Computed values

Task: estimate the r2SCAN+rVV10 result for the band of the Si-O stretch of O bonded to Ru and Si (one mode per cell) at the reacting site before the step O-Ru(EtCp)* + N2H4 → O-Ru(NHNH2)* + EtCpH (earlier: Ru(EtCp)(dmpd) binds at O-H and loses dmpd as Hdmpd; dmpd = 2,4-dimethylpentadienyl) on OH-terminated α-cristobalite SiO2(101) with 4.9 single Si-OH groups per nm² (1.6 nm² cell) (remark: not checked against measurements).
Answer: infrared intensity (per cell, field normal to the surface) 190 km/mol